HSE06 gives a Si vacancy near the interface of SiO2 on the polar faces of 4H-SiC (1.3 Å into the 4H-SiC from interface 2, the C face, (000-1), of 4H-SiC against SiO2, at a site bonded to 4 C) (remark: one site in one model; one charge is only metastable; the defect moves or rebonds away from this site; this method missed its lab check) a transition level above valence band of 4H-SiC (-1/-2) of 3.49 eV, a transition level below conduction band of 4H-SiC (-1/-2) of -0.36 eV, a transition level above valence band of amorphous SiO2 (-1/-2) of 5.86 eV and a transition level below conduction band of amorphous SiO2 (-1/-2) of 1.61 eV. r²SCAN predicts that a Ga atom (bonded to 4 O; 3.15 Å from the defect) at an O vacancy holding two H (charge +2; as one H on metal and a hydroxyl; the missing O was bonded to 2 In and 1 Ga; nearest metals Ga at 1.8 Å, In at 2.4 Å, Zn at 2.9 Å, In at 3.0 Å and In at 3.7 Å) in a-InGaZnO$_4$ (cooling rate 270 K/ps) (remark: not checked against measurements; a learned potential made the glass; without the cell's charged background, about 0.2 eV higher per unit of positive charge; with the core hole its sign may differ) has an initial-state Ga 1s binding-energy shift (relative to its element's mean in the defect-free film) of -0.07 eV and an initial-state Ga 1s binding-energy shift (relative to the same atom without the defect) of 0.02 eV. transition-state theory on ωB97M-V//r2SCAN+rVV10 gives the reaction [C5H13O2Si]* + Ru(chd)(CO)3 → [C5H13O2Si]Ru(chd)(CO)2* + CO (Ru(chd)(CO)3 = tricarbonyl(1,3-cyclohexadiene)ruthenium) at a full inhibitor layer of trimethoxy(propyl)silane (bound by Si(nPr)(OMe)3 + H* → SiC5H13O2* + CH4O; 2.8 per nm²) on a-SiO$_2$ with a surface OH coverage of 4.1 per nm² (cell footprint 1.45 nm², gas pressure set to 10 Pa) (remark: not checked against measurements; an unconfirmed saddle; one patch of a glass that a learned potential made; the slab has a lower form; with estimated vibrations) a log10 of the net rate per site in s⁻¹, ignoring competing reactions (150 °C) of -14.6, a log10 of the net rate per site in s⁻¹, ignoring competing reactions (250 °C) of -11.8 and a log10 of the net rate per site in s⁻¹, ignoring competing reactions (350 °C) of -10.0. a collision-limit estimate on r2SCAN-D4//PBE0-D3(BJ) predicts that the gas-phase reaction GeCl3(OtBu) → GeCl3 + OtBu (remark: not checked against measurements) has a log10 of an upper bound on the high-pressure rate constant in s⁻¹ (200 °C) of -16.9, a log10 of an upper bound on the high-pressure rate constant in s⁻¹ (300 °C) of -10.5 and a log10 of an upper bound on the high-pressure rate constant in s⁻¹ (400 °C) of -6.0.